DFT results

compound, space group, system, functional, result
Nb₂Ru₃Ge₂ (011̄5) surface, No. 160, "Ge-terminated, with Ru and Nb beneath, from the bulk band edges", r²SCAN, ionization potential 4.57 eV
β-Al2TiO5, Cmcm, "F on O's site, site 8f at 0 0.04 0.62", HSE, transition level above valence band (+1/0) 3.62 eV; transition level below conduction band (+1/0) 1.13 eV
CdBeS2, I-42d, N on S's site, HSE, transition level above valence band (+2/+1) 0.33 eV; transition level below conduction band (+2/+1) 3.20 eV; transition level above valence band (+1/-1) 0.70 eV; transition level below conduction band (+1/-1) 2.82 eV
Rh₇Bi₄S₄ (201̄) surface, No. 12, "terminated by a half-occupied layer of Rh, with Bi beneath", r²SCAN, surface energy 0.89 J/m2